DFT results

We ran r2SCAN on a (0001) slab of trigonal NbAl₂Sr₃O₉ [P3̄m1, #164] (top layer half a plane of Al, then SrO₃) and found that its vacuum work function is 4.55 eV.
When the (31-1) surface of Ti2Mo2C3 [C2/m] (ending in Ti2Mo2C3 over Ti2Mo2C3) is calculated with r2SCAN, the vacuum work function is 4.00 eV.
We ran r2SCAN on a (0001) slab of hexagonal Pt₂CeB [P6₂22, #180] (top layer CePt₂, then B) and found that its vacuum work function is 3.30 eV.
When a (1̄12) slab of triclinic Sb₁₇S₂₇ [P1, #1] (top layer 2 S (out of 3 S), then S) is calculated with r2SCAN+rVV10, the vacuum work function is 5.37 eV.
When a (0001) slab of hexagonal LaSi₁₀ [P6₃/mmc, #194] (top layer LaSi₁₀, then LaSi₁₀) is calculated with r2SCAN, the vacuum work function is 4.20 eV.
When a (001) slab of tetragonal Cu₃Mn [I4/mmm, #139] (top layer MnCu, then 2 Cu) is calculated with r2SCAN, the vacuum work function is 4.21 eV.
Experimentally, MoN (phase not stated) has a work function of 5.33 eV (capacitor top electrode material). When a (0001) slab of δ2-MoN (top layer N, then Mo) is calculated with r2SCAN, the vacuum work function is 6.85 eV.
We ran r2SCAN on a (100) slab of cubic ZnSc₃N [Pm3̄m, #221] (top layer ScZn, then Sc₂N) and found that its vacuum work function is 2.88 eV.
When the (101) surface of Zr8Si [I4/mmm] (ending in half a plane of Zr over Zr2Si) is calculated with r2SCAN, the vacuum work function is 3.55 eV.
We ran r2SCAN on the (110) surface of Mo4Co2C [Fd-3m] (ending in Co over 2 Mo) and found that its vacuum work function is 4.28 eV.
When a (101̄1) slab of rhombohedral VCaO₃ [R3̄c, #167] (top layer O, then V) is calculated with r2SCAN, the vacuum work function is 5.88 eV.
We ran r2SCAN on the (101) surface of CaAl4 [I4/mmm] (ending in half a plane of Ca over Al) and found that its vacuum work function is 3.25 eV.
We ran r2SCAN on a (310) slab of cubic Ta₄Ba₃O₁₂ [Im3̄m, #229] (top layer O (out of 4 O), then BaTa₂O₂) and found that its vacuum work function is 2.30 eV.
We ran r2SCAN on the (10-11) surface of C14 HfAl2 [P63/mmc] (ending in half a plane of Al over 2 Al) and found that its vacuum work function is 4.12 eV.
When a (110) slab of monoclinic Al₃Sc₄Y₂C₃ [C2/c, #15] (top layer Sc, then ScC) is calculated with r2SCAN, the vacuum work function is 2.95 eV.
We ran r2SCAN+rVV10 on the (100) surface of La6SbP2Se3 [C2/m] (ending in La2PSe over La2PSe) and found that its vacuum work function is 2.71 eV.
When a (110) slab of tetragonal Sn₆Ru₄Y [I4̄2m, #121] (top layer RuSn, then 2 Sn) is calculated with r2SCAN, the vacuum work function is 4.43 eV.
We ran r2SCAN on a (100) slab of orthorhombic RhYSi [Pnma, #62] (top layer Rh, then Si) and found that its vacuum work function is 4.99 eV.
We ran r2SCAN on the (010) surface of ZrSb2 [Pnnm] (ending in half a plane of Sb over Sb and Zr) and found that its vacuum work function is 4.64 eV.
When the (110) surface of ThIn3 [Pm-3m] (ending in half a plane of In over ThIn) is calculated with r2SCAN, the vacuum work function is 3.85 eV.
When a (100) slab of cubic SnPtTh [F4̄3m, #216] (top layer ThSn, then Pt) is calculated with r2SCAN, the vacuum work function is 3.17 eV.
When the (20-1) surface of Ca6Al2O [C2/m] (ending in 2 Ca over Al) is calculated with r2SCAN, the vacuum work function is 3.52 eV.
When a (0001) slab of rhombohedral Bi₁₀Se₃ [R3̄m, #166] (top layer Bi, then Bi, Bi, Bi and Se) is calculated with r2SCAN+rVV10, the vacuum work function is 4.16 eV.
We ran r2SCAN on a (101̄0) slab of hexagonal SnNiY [P6̄2m, #189] (top layer SnNiY, then Sn) and found that its vacuum work function is 3.87 eV.